Simulation summary

Q: What does HSE06 hybrid DFT give for WYB4 [Pbam, #55]?
A: The net moment is 0.00 μB per atom.